First-principles data

Compound, Case, Theory, Remark, Result
amorphous oxide of In and Zn in the atomic ratio 1:3, "O atom (bonded to 4 Zn; 3.09 Å from the defect) at an O vacancy with one H 3.7 Å away (charge -1; as H on metal; the missing O was bonded to 4 Zn; the metals nearest to the vacant site are Zn at 1.3 Å, Zn at 1.7 Å, Zn at 1.7 Å, Zn at 2.8 Å and In at 3.3 Å)", LAK on r2SCAN geometries, "such values missed their lab check; a learned potential made the glass; it may ionize in a larger cell; metals trap two of the electrons, and in HSE06 such forms are almost never as stable as charge +1; includes a lasting rearrangement of the glass", ¹⁷O quadrupole coupling C_Q (eQV_zz/h) 1.91 MHz
"In-Ga-Zn oxide (amorphous, 1:3:2 metal atomic ratio)", "O atom (bonded to 3 Ga; 2.70 Å from the defect) at interstitial H (charge -1; as H on metal; nearest metals Ga at 1.8 Å, In at 2.1 Å, Ga at 2.5 Å, Zn at 2.6 Å and Ga at 2.6 Å)", LAK on r2SCAN geometries, such values missed their lab check; a learned potential made the glass; usually not the lowest form at this charge, ¹⁷O quadrupole coupling C_Q (eQV_zz/h) 5.56 MHz
amorphous oxide of In and Ga in the atomic ratio 1:5, "O atom (bonded to 3 Ga at 1.86 to 2.32 Å), sample 5, generated by quenching, no defect introduced", LAK on r2SCAN geometries, "such values missed their lab check; a learned potential made the glass; the sign means little, as η is near 1", ¹⁷O quadrupole coupling C_Q (eQV_zz/h) 4.74 MHz
"In-Ga-Zn oxide (amorphous, 3:1:1 metal atomic ratio)", "O atom (bonded to 3 In; 2.69 Å from the defect) at interstitial H (charge -1; as H on metal; nearest metals Zn at 1.9 Å, In at 1.9 Å, In at 2.1 Å, In at 3.1 Å and In at 3.2 Å)", LAK on r2SCAN geometries, such values missed their lab check; a learned potential made the glass; usually not the lowest form at this charge; includes a lasting rearrangement of the glass, ¹⁷O quadrupole coupling C_Q (eQV_zz/h) 3.59 MHz
"In-Ga-Zn oxide (amorphous, 3:2:1 metal atomic ratio)", "O atom (bonded to 2 In and 1 Ga at 1.85 to 2.19 Å), sample 4, generated by quenching, no defect introduced", r2SCAN with semicore states, such values missed their lab check; a learned potential made the glass, ¹⁷O quadrupole coupling C_Q (eQV_zz/h) 4.53 MHz
amorphous oxide of In and Zn in the atomic ratio 5:1, "O atom (bonded to 3 In and 1 Zn; 3.01 Å from the defect) at interstitial H (charge -1; as a hydroxyl; nearest metals In at 2.6 Å, In at 3.0 Å, In at 3.0 Å, In at 3.3 Å and In at 3.3 Å)", HSE06 on r2SCAN geometries, "such values missed their lab check; a learned potential made the glass; the structure isn't a minimum in HSE06; it may ionize in a larger cell; metals trap two of the electrons, and in HSE06 such forms are almost never as stable as charge +1; includes a lasting rearrangement of the glass", ¹⁷O quadrupole coupling C_Q (eQV_zz/h) 1.45 MHz
"In-Ga-Zn oxide (amorphous, 1:3:6 metal atomic ratio)", "O atom (bonded to 2 Ga and 1 Zn; 3.64 Å from the defect) at interstitial H (charge +1; as a hydroxyl; nearest metals Ga at 2.2 Å, Zn at 2.3 Å, Zn at 2.3 Å, Zn at 2.7 Å and Zn at 2.8 Å)", r2SCAN, such values missed their lab check; a learned potential made the glass; includes a lasting rearrangement of the glass, ¹⁷O quadrupole coupling C_Q (eQV_zz/h) 4.95 MHz; EFG tensor asymmetry 0.08
amorphous InGaZnO4 (cooled at 3 K/ps), "O atom (bonded to 1 In, 2 Ga and 1 Zn; 3.28 Å from the defect) at an O vacancy with one H 2.2 Å away (charge -1; as H on metal; the missing O was bonded to 2 Ga and 1 Zn; the metals nearest to the vacant site are Ga at 1.6 Å, Ga at 1.6 Å, Zn at 2.1 Å, Ga at 3.2 Å and Zn at 3.4 Å)", LAK on r2SCAN geometries, "such values missed their lab check; a learned potential made the glass; metals trap two of the electrons, and in HSE06 such forms are almost never as stable as charge +1", ¹⁷O quadrupole coupling C_Q (eQV_zz/h) 3.35 MHz
amorphous oxide of Ga and Zn in the atomic ratio 2:1, "O atom (bonded to 2 Ga and 1 Zn; 3.11 Å from the defect) at interstitial H (charge -1; as a hydroxyl; nearest metals Ga at 2.5 Å, Ga at 2.7 Å, Ga at 3.1 Å, Ga at 3.3 Å and Ga at 3.3 Å)", LAK on r2SCAN geometries, such values missed their lab check; a learned potential made the glass; metals trap two of the electrons; includes a lasting rearrangement of the glass, ¹⁷O quadrupole coupling C_Q (eQV_zz/h) 3.97 MHz
amorphous In-Ga-Zn oxide (In:Ga:Zn = 1:2:1), "O atom (bonded to 1 Ga and 3 Zn at 1.90 to 2.06 Å), defect-free, quenched sample 7", r2SCAN with semicore states, such values missed their lab check; a learned potential made the glass, ¹⁷O quadrupole coupling C_Q (eQV_zz/h) 2.29 MHz
amorphous oxide of Ga and Zn in the atomic ratio 5:1, "O atom (bonded to 3 Ga at 1.87 to 1.92 Å), sample 6, generated by quenching, no defect introduced", LAK on r2SCAN geometries, such values missed their lab check; a learned potential made the glass, ¹⁷O quadrupole coupling C_Q (eQV_zz/h) 5.81 MHz
amorphous oxide of In and Zn in the atomic ratio 1:2, "O atom (bonded to 4 Zn; 3.75 Å from the defect) at an O vacancy holding one H (charge +1; as H on metal; the missing O was bonded to 1 In and 3 Zn; nearest metals Zn at 1.7 Å, In at 1.9 Å, Zn at 2.2 Å, Zn at 2.7 Å and In at 3.3 Å)", r2SCAN, such values missed their lab check; a learned potential made the glass, ¹⁷O quadrupole coupling C_Q (eQV_zz/h) 1.91 MHz; EFG tensor asymmetry 0.43